Computed values

InGaAl2O6 (indium gallium aluminum oxide) (Cm, No. 8), neutral oxygen monovacancy (V_O) (next to 2 Al, 1 Ga and 1 In), 30-atom supercell, elemental reference states; vdW-DF2 (remark: doubtful: it includes the strain energy of another functional's geometry); formation energy E_f 4.18 eV
karrooite (MgTi2O5), (010)-oriented surface, d_slab = 9.8 Å; SevenNet-l3i5 (machine-learned potential); E_surf 1.14 J/m^2
zinc-blende MgSe (F-43m), (110) surface, 4.2 Å film; HSE06@PBE; electron affinity 3.02 eV
V2ClF2Br3, free-standing 2D crystal; WC; net magnetic moment μ 0.50 Bohr magnetons per atom
NbWSi4 (niobium tungsten silicide) (P21/m, No. 11), (010)-oriented surface, d_slab = 4.6 Å; PBE; WF 4.41 eV
Lu2Pd2Pb intermetallic (P4/mbm, No. 127), (100)-oriented surface, d_slab = 11.5 Å; PET-OMat-S (machine-learned potential); E_surf 0.96 J/m^2
Cd2SSe (R3m), neutral Se vacancy, 28-atom cell; r²SCAN+rVV10; theoretical largest eigenvalue gap in the neighborhood of the Fermi level 1.620 eV; theoretical occupied-unoccupied gap 1.620 eV
rhombohedral BiAlO3; HSEsol; theoretical VBM–CBM gap 3.94 eV
ordered Sn0.25Si0.25Ge0.5 (11-20) surface (P3m1, No. 156), 4.1 Å slab, dangling bonds saturated with H; PBE; E_vac − E_VBM 5.49 eV
alpha-Sn (311) surface, 11.8 Å slab, dangling bonds saturated with H; PW91; surface energy referenced to the bulk and molecular H2 0.463 J/m^2
NaLiAl2S4 (sodium lithium aluminum sulfide) (P3m1, No. 156), (11-20)-oriented surface, d_slab = 5.8 Å; PBE; theoretical direct band gap 1.921 eV
Ga2SeS (P3m1), sheet, 2 layers; LDA (remark: doubtful); electron affinity 3.75 eV